Computed values

Within transition-state theory on ωB97M-V//r2SCAN+rVV10, the reaction O-H* + InMe3 → O-InMe2* + CH4 (InMe3 = trimethylindium) at a full inhibitor layer of butanethiol (bound by BuSH + OH* → C4H9S* + H2O; 3.3 per nm²), less one molecule per cell, on amorphous HfO2 with 6.7 OH/nm² (cell footprint 1.19 nm², gas pressure set to 10 Pa) (remark: not checked against measurements; one patch of a glass that a learned potential made; with estimated vibrations) is found to have an Arrhenius parameter E_a for the rate constant from the adsorbed state at 250 °C of 0.97 eV, a log10 of the rate constant from the adsorbed state in s⁻¹ at 250 °C of 3.8, a log10 k_r (reverse reaction, k_r in s⁻¹) at 250 °C of -4.6, an E_a,des of the gaseous product at 250 °C (Arrhenius) of 0.08 eV, a log10 k_des (k_des in s⁻¹) for the gaseous product at 250 °C of 12.1 and a log10 of the reaction probability per surface collision at 250 °C of -4.4.
Within transition-state theory on r2SCAN+rVV10, the reaction [C8H17O3P]H* + MoCl5 → [C8H17O3P]MoCl4* + HCl at a full inhibitor layer of octylphosphonic acid (bound by OctPO3H2 → PC8H18O3* + ½ H2; 5.0 per nm²) on clean TiN(100) (cell footprint 1.78 nm², gas pressure set to 10 Pa) (remark: not checked against measurements; a higher saddle may lie on the way; the adsorbed precursor is ionized, so this holds only at about one per cell; with estimated vibrations) is found to have an Arrhenius parameter E_a for the rate constant from the adsorbed state at 400 °C of 0.83 eV, a log10 of the pre-exponential factor for the reaction from the adsorbed state in s⁻¹ at 400 °C of 10.8 and a log10 of the rate constant from the adsorbed state in s⁻¹ at 400 °C of 4.6.
The reaction Ru(EtCp)(dmpd) → C14H19Ru* + H* (by C-H scission; Ru(EtCp)(dmpd) = (2,4-dimethylpentadienyl)(ethylcyclopentadienyl)ruthenium) at a full inhibitor layer of acetylacetone (enol) (bound by Hacac → C5H7O2* + ½ H2; 2.7 per nm²) on clean Cu(111) (cell footprint 1.48 nm², gas pressure set to 10 Pa) was studied in transition-state theory on optB88-vdW//r2SCAN+rVV10 (remark: not checked against measurements; an unconfirmed saddle; the inhibitors move aside, over an unknown barrier; with estimated vibrations), where its Arrhenius parameter E_a for the rate constant from the adsorbed state at 250 °C equals 2.13 eV, its log10 of the rate constant from the adsorbed state in s⁻¹ at 250 °C equals -6.4, its log10 k_r (reverse reaction, k_r in s⁻¹) at 250 °C equals 6.4 and its log10 of the reaction probability per surface collision at 250 °C equals -18.6.
The reaction Ru(tmm)(CO)3 → Ru(tmm)(CO)2* + CO (Ru(tmm)(CO)3 = tricarbonyl(trimethylenemethane)ruthenium) on α-cristobalite SiO2(101) surface with 4.9 OCH3 groups per nm² (cell footprint 1.63 nm², gas pressure set to 10 Pa) was studied in transition-state theory on ωB97M-V//r2SCAN+rVV10 (remark: r2SCAN+rVV10 missed its lab check on sticking probabilities), where its Arrhenius parameter E_a for the rate constant from the adsorbed state at 250 °C equals 1.65 eV, its log10 of the rate constant from the adsorbed state in s⁻¹ at 250 °C equals -3.0, its log10 k_r (reverse reaction, k_r in s⁻¹) at 250 °C equals 7.4 and its log10 of the reaction probability per surface collision at 250 °C equals -15.6.